With r²SCAN+SOC, we obtain for Hf2Nb2CN2 (C2) a DOS within ~0.4 eV of E$_F$ of 0.396 states/eV per atom.
Calculations on a sheet of BiSb$_5$Se$_6$Te$_3$ (Cm) (1 layer) with HSE06+D3(BJ) yield a valence band maximum below the vacuum level of 5.8 eV.
With DFT-PBEsol, we obtain for RuNi$_3$Cu$_2$ (P3m1) a magnetic moment of 0.2 μB/atom.
With DFT-PBEsol, we obtain for the PrIrGe (010) surface (Pnma) (4.4 Å film) (remark: doubtful: the result may have an error that comes from the set-up or the analysis) a max. atomic spin moment m$_s$ of 2.105 μ_B.
Calculations on a neutral Rb vacancy in Rb2PtH6 (Fm-3m) (36-atom cell) with mBEEF yield a total magnetization of the cell of 0.999 μ_B and a max. atomic spin moment m$_s$ of 0.047 μ_B.
With vdW-DF-cx, we obtain for Ge substituting for Si (next to 9 Ir and 1 Ni) in Ir3NiSi2 (Pmc21) (1 in 8) a DOS within ~0.4 eV of E$_F$ of 0.598 states/eV per atom.
With HSEsol, we obtain for Ca$_2$Zn$_3$In (Cm) a calculated E$_g$ of 0.0 eV.
Calculations on Zr2CoPt3Si4 (P-4m2) with DFT-PBEsol (remark: doubtful) yield a max. atomic spin moment m$_s$ of 0.159 μ_B.
With DFT-PBEsol, we obtain for a neutral interstitial O atom (O$_{i}$) in Hf$_3$Ta$_2$NbC$_6$ (P$\bar{1}$) (24-atom cell) a DOS within ~0.4 eV of E$_F$ of 0.261 states/eV per atom.
Calculations on the (11-20) surface of BeZnS2 (Cm) (5.4 Å film) with DFT-PBEsol yield an EA of 4.0 eV.
With r²SCAN+SOC, we obtain for RhAl$_8$ (I4/mmm) a ΔE$_f$ of -0.2 eV per atom.
With DFT-PBEsol, we obtain for the Fe$_2$Co$_3$Ge (10$\bar{1}$0) surface (P$\bar{3}$m1) (3.4 Å film) a surface energy γ of 2.5 J/m².
Calculations on a sheet of InGa3Se3S with DFT-HSE06 yield a valence band maximum below the vacuum level of 6.4 eV.
With r²SCAN+SOC, we obtain for Cl at the C position (Cl$_{C}$) (site 3 of 4) in Ta$_5$Nb$_2$C$_7$ (R$\bar{3}$m) (14.3% Cl) a DOS within ~0.4 eV of E$_F$ of 0.302 states/eV per atom.
Calculations on Lu6IrO12 (R-3) with DFT-PBEsol yield a ΔE$_f$ of -3.0 eV per atom.
With DFT-HSE06, we obtain for Pb at the Al position (Pb$_{Al}$) in Cs$_2$LiAlCl$_6$ (Fm$\bar{3}$m) (1 in 4) a calculated largest energy gap near the Fermi level of 4.457 eV, a calculated energy gap between occupied and unoccupied states of 0.825 eV, a total magnetization of the cell of 1 μ_B and a max. atomic spin moment m$_s$ of 0.258 μ_B.
With DFT-r2SCAN, we obtain for a neutral vacant Se site (Va$_{Se}$) (site 1 of 4) in a sheet of Mo$_3$S$_2$Se$_4$ (27-atom cell) (remark: doubtful) an EA of 4.5 eV.
With TASK, we obtain for Au at the Ni position (Au$_{Ni}$) (next to 3 Sb) in La$_2$Ni$_2$SbP (P$\bar{6}$m2) (1 in 8) a DOS within ~0.4 eV of E$_F$ of 0.474 states/eV per atom.
With DFT-PBEsol, we obtain for CsTl$_3$K$_4$S$_4$ (Pm) a V/N of 30 Å^3/atom.
Calculations on the Sr$_2$Ag (001) surface (C2/m) (15.0 Å film) with PET-OMat-S (machine-learned potential) yield a surface energy γ of 0.3 J/m².
With DFT-r2SCAN, we obtain for the (110) surface of Ti2FeCoSb2 (I-42d) (4.1 Å film) a valence band maximum below the vacuum level of 4.1 eV.
With WC, we obtain for the Rh$_2$Pd (100) surface (I4/mmm) (8.1 Å film) a DOS within ~0.2 eV of E$_F$ of 1.865 states/eV per atom.
With DFT-r2SCAN, we obtain for a neutral vacant Mg site (Va$_{Mg}$) in MgTiPt$_6$ (P4/mmm) (32-atom cell) a DOS within ~0.4 eV of E$_F$ of 0.653 states/eV per atom.
With DFT-r2SCAN, we obtain for Li$_2$NiIn (F$\bar{4}$3m) a DOS within ~0.4 eV of E$_F$ of 0.441 states/eV per atom.
Calculations on the VCr$_2$ (001) surface (I4/mmm) (17.2 Å film) with PET-OMat-S (machine-learned potential) yield a surface energy γ of 3.5 J/m².
With DFT-r2SCAN, we obtain for Zr at the La position (Zr$_{La}$) in LaTiPO (P4/nmm) (1 in 8) a substitution energy of 1.3 eV.
Calculations on Ca$_2$WSeO$_8$ (P2/c) with HLE17 yield a calculated E$_g$ of 4.1 eV.
Calculations on the (11-20) surface of Zr4GaSnC2 (P-6m2) (5.0 Å film) with DFT (LDA) (remark: doubtful: it includes the strain energy of another functional's geometry) yield a surface energy γ of 2.2 J/m².
Calculations on NbPd12Al3 (P4/mmm) with LAK (remark: doubtful: it includes the strain energy of another functional's geometry) yield a ΔE$_f$ of -0.4 eV per atom.
With DFT (LDA), we obtain for WMo$_3$P$_6$Sb$_2$ (Cm) (remark: doubtful: it includes the strain energy of another functional's geometry) a ΔE$_f$ of -0.4 eV per atom.
Calculations on the (110) surface of IrNiGe2 (Pmc21) (9.1 Å film) with DFT-HSE06 (remark: doubtful: it includes the strain energy of another functional's geometry) yield a surface energy γ of 1.5 J/m².
Calculations on NaSr$_2$Pb$_2$B$_3$N$_6$ (Fmmm) with DFT-PBEsol yield a ΔE$_f$ of -0.6 eV per atom.